PBEsol run on Si(111) with each topmost Si atom capped by a single H, band of the rock of CH3 bonded to N (mixed with the rock of CH3 bonded to C; the higher in wavenumber of 2 such; 3 modes per cell) at the reacting site after the step Si-H* + Hf(NEtMe)4 → Si-Hf(NEtMe)3* + HNEtMe, supercell cross-section 1.2 nm² (remark: the product may have lower forms) finished: harmonic band position averaged over modes with intensities as weights = 1199 1/cm
rev-vdW-DF2 run on Cu(hfac)2 adsorbed on Al-terminated θ-CuAl2(001) precovered with 3.8 C2H5 per nm², 1.83 nm² cell, hfac: hexafluoroacetylacetonate (remark: the surface itself rearranges) finished: net charge of the adsorbed species by Bader analysis = -4.97 e, Δφ on adsorption = 0.44 eV, highest harmonic wavenumber of the adsorbate = 3131 1/cm
scalar-relativistic PBE0 run on pair of neutral Be and W atoms in vacuum, lowest electronic state found, relative to the separated-atom limit (remark: not checked against measurements) finished: V(r = 0.15 Å) = 8736.9 eV, V(r = 0.2 Å) = 4814.7 eV, V(r = 0.25 Å) = 2922.0 eV, V(r = 0.3 Å) = 1906.4 eV, V(r = 0.35 Å) = 1299.6 eV, V(r = 0.4 Å) = 909.0 eV
transition-state theory on RPBE with PBEsol's prefactor run on Ru adatom on Ru(0001) at a B step with a triangular microfacet and W at every third edge site (remark: the same calculation in r2SCAN+rVV10 missed its lab check on barriers; the added element's arrangement is assumed; the prefactor is assumed, and may be tenfold off) finished: Γ_ex per path for step descent at 25 °C = 0.0081 s⁻¹, Γ_ex per path for step descent at 100 °C = 7.2 s⁻¹, Γ_ex per path for step descent at 250 °C = 16000 s⁻¹, Γ_ex per path for step descent at 400 °C = 1.2e+06 s⁻¹
HSE06 on r²SCAN geometries run on amorphous mixed oxide of indium, gallium and zinc in the atomic proportions 3:2:1, O atom (bonded to 2 In, 1 Ga and 1 Zn at 1.88 to 2.27 Å), quenched, defect-free, sample ID 2 (remark: such values missed their lab check; a learned potential made the glass) finished: ¹⁷O NMR quadrupolar coupling parameter C_Q = 4.76 MHz
RPBE run on asymmetric tilt grain boundary in fcc Cu with tilt axis [110], θ = 55.9° and GB planes (-1 1 11)/(-7 7 5) (remark: not checked against measurements; a lower structure may exist; sensitive to the k-points) finished: excess energy of the grain boundary per unit area = 0.46 J/m2
PBEsol ΔSCF on r²SCAN+rVV10 geometries run on bare cubic TaN(100), distorted, C atom (bonded to 3 H and Si, and to Ta of the surface; one of 2 alike) of intact adsorbed SiMe3(NHSiMe3), coverage 0.65 per nm² (remark: not checked against measurements; the thin slab distorts; the surface is metastable, as it has a lower form; the slab is probably too thin, so it may be 0.4 eV off; at best metastable, as a reacted form is lower; the hole is probably overscreened in this small cell) finished: core-level C 1s binding-energy shift (relative to C bonded to 3 H and Si in gaseous SiMe3(NHSiMe3), after adding the adsorbate-free surface's work function) = -0.91 eV
r²SCAN+rVV10 run on Sc-doped monoclinic HfO2 (P21/c) with Sc on 6.25% of cation sites and charge-compensating vacancies on 1.56% of O sites, in-plane cell vectors of the polar phase's (111) plane scaled by 0% biaxial strain, own orientation of lowest energy, one special quasi-random Hf30Sc2O63 cell (remark: the monoclinic phase is strongly distorted) finished: Sc effective coordination number = 5.5, mean Sc bond length = 2.102 angstrom, Hf effective coordination number = 6.2, mean Hf bond length = 2.113 angstrom, O effective coordination number = 3.2, mean O bond length = 2.116 angstrom
ωB97M-V//ωB97X-D3(BJ) run on the gas-phase ion-pair formation e⁻ + SiMe(OMe) → SiMe⁺ + OCH3⁻ + e⁻ (remark: not checked against measurements) finished: 0 K thermochemical threshold energy = 10.07 eV
r²SCAN with HSE06 band edges run on C [Fd-3m], Ag on C's site (remark: less sure for a partly filled d or f shell; the host's gap may be too narrow) finished: (0/+) thermodynamic transition level above the valence band edge = 1.64 eV, (0/+) thermodynamic transition level below the conduction band edge = 3.66 eV, (-/0) thermodynamic transition level above the valence band edge = 3.51 eV, (-/0) thermodynamic transition level below the conduction band edge = 1.79 eV, (2-/-) thermodynamic transition level above the valence band edge = 4.54 eV, (2-/-) thermodynamic transition level below the conduction band edge = 0.76 eV
r²SCAN run on aluminum [Fm-3m], [111] compression with full transverse and shear relaxation finished: E_strain at 12% compressive strain = 112.2 meV/atom
transition-state theory on r²SCAN+rVV10 run on bare NiAl(110) surface, reaction [C6H6N]* + HfCl4 → Cl* + [C6H6N]HfCl3 at a full inhibitor layer of aniline (bound by aniline → C6H6N* + ½ H2; 4.3 per nm²), less one molecule per cell,, 0.92 nm² surface unit cell, gas-phase pressure of 10 Pa (remark: not checked against measurements; from a constrained structure, not a true saddle; with estimated vibrations) finished: Arrhenius activation energy at 250 °C, relative to the adsorbed state = 0.53 eV, log10 of the prefactor of the reaction from the adsorbed state in s⁻¹ at 250 °C = 13.1, log10 of the rate constant from the adsorbed state in s⁻¹ at 250 °C = 8.0, log10 of the rate constant of the reverse reaction in s⁻¹ at 250 °C = 6.6, decadic logarithm of the reaction probability per incident molecule at 250 °C = -3.3
CCSD(T)//ωB97X-D3(BJ) run on dissociative electron capture by gaseous NbO(OH)3 to form the NbO(OH)2⁻ anion and neutral OH (remark: not checked against measurements) finished: 0 K thermochemical threshold energy = 4.07 eV
r²SCAN run on a-InGaZnO4 cooled at a rate of 270 × 10¹² K/s, O atom (bonded to 1 In and 2 Ga; 2.53 Å from the defect) at an O vacancy holding one H (charge +1; as H on metal; the missing O was bonded to 1 In, 1 Ga and 1 Zn; nearest metals Ga at 2.0 Å, In at 2.1 Å, Zn at 2.7 Å, In at 3.1 Å and Ga at 3.4 Å) (remark: not checked against measurements; a learned potential made the glass; without the cell's charged background, about 0.2 eV higher per unit of positive charge; with the core hole its sign may differ) finished: initial-state O 1s binding energy relative to the average for oxygen in the defect-free film = -0.12 eV, initial-state O 1s core-level shift (CLS) from the same atom's binding energy in the pristine structure = 0.34 eV
ωB97M-V//ωB97X-D3(BJ) run on gas-phase dissociation H2 → H + H, parent molecule: hydrogen (remark: not checked against measurements) finished: energy required to break the bond at T = 0 K = 4.41 eV
RPBE ΔSCF on r²SCAN+rVV10 geometries run on Mo(110) surface with a 1/2 ML (2×1) oxygen overlayer in threefold sites, C atom (bonded to 3 H and Ga; one of 2 alike) of intact adsorbed GaMe3, θ = 0.89 nm⁻² (remark: its lab check passed, but had no case like this; at best metastable, as a reacted form is lower) finished: C 1s core-level binding energy (CLBE, Fermi-level reference, aligned to one measured peak) = 283.49 eV
ωB97M-V/SMD//B3LYP-D4 with no outer waters run on [Co(C3H6NO2)(H2O)4]⁺ cation in water, octahedral, quartet, ligand bound by 1 amine N and 1 carboxyl O; ligand, in any protonation state: L-alaninate finished: Co charge in Knizia's intrinsic atomic orbital scheme = 1.41 e, intrinsic atomic orbital charge on the L-alaninate ligand = -0.74 e, mean IAO partial charge on the H₂O ligands = 0.08 e, net atomic charge of the most positive H from IAO population analysis = 0.434 e, spin population on Co = 2.78
CCSD(T)//ωB97X-D3(BJ) run on dissociative electron ionisation of isolated CF3CHFCHF2 to CHF2CHCF3⁺ + F + 2e⁻ (cation rearranged), parent molecule: 1,1,1,2,3,3-hexafluoropropane finished: 0 K thermochemical threshold energy = 13.81 eV
ωB97M-V//ωB97X-D3(BJ) run on gas-phase fragmentation of GaF2Br⁺ to Br⁺ and neutral GaF2 (remark: not checked against measurements) finished: dissociation energy D_0 = 3.86 eV
rev-vdW-DF2 run on the reaction Ni(cyclo[CCHCHCHCH])(NO)* → Ni(NO)* + cyclo[CCHCHCHCH]* on Ni/Si-terminated NiSi(111) (remark: this method missed its lab check) finished: energy barrier for the surface reaction from the adsorbed initial state = 1.21 eV
ωB97M-V/SMD//B3LYP-D4 with no outer waters run on reaction [Ti(OH)4(H2O)2] + CH4N2O ⇌ [TiO(CH4N2O)(OH)2(H2O)2] + H2O in aqueous solution, ligand, in any protonation state: urea (remark: not checked against measurements, and ωB97M-V/SMD's mean absolute error on binding constants is 8.1 log units) finished: log10(K_eq) at T = 25 °C = 1.0, ΔG° of reaction at 25 °C = -5.7 kJ/mol
LDA on r²SCAN+rVV10 geometries run on isolated slab with 6 metal-atom layers built from bulk ferroelectric Pca21 ZrO2 in the (001) orientation, polar axis along c, 2 H2O adsorbed on each surface and 1 H⁺ transferred from the positive to the negative surface per 27 Å² cell (remark: not checked against measurements) finished: surface energy σ (mean of both faces, relative to the crystal and free H2O at 0 K) = -0.61 J/m2, formation energy relative to monoclinic P21/c bulk and gas-phase H2O at 0 K = -128.5 meV per cation, polymorph energy of the bulk from which the slab was cut, measured from the monoclinic (P21/c) bulk = 40.1 meV per cation
optB88-vdW//r²SCAN+rVV10 run on amorphous TiO2 with 4.1 OH/nm², tetrakis(dimethylamido)hafnium adsorbed on a full inhibitor layer of bis(dimethylamino)dimethylsilane (bound by SiMe2(NMe2)2 + H* → SiC4H12N* + C2H7N; 2.0 per nm²), less one molecule per cell,, simulation cell cross-section 1.46 nm² (remark: not checked against measurements; one patch of a glass that a learned potential made) finished: energy of molecular adsorption, with negative values meaning bound = -2.10 eV
r²SCAN run on 4H-silicon carbide, point defect F_C, 4H polytype, charge +1, Cs symmetry, atom: the defect's F, with 2 Si as neighbours finished: Einstein frequency along the stiffest axis (all other atoms fixed) = 386 1/cm, middle principal Einstein frequency of the atom with the rest of the lattice held fixed = 334 1/cm, lowest vibrational wavenumber from the single-atom partial Hessian (all other atoms frozen) = 253 1/cm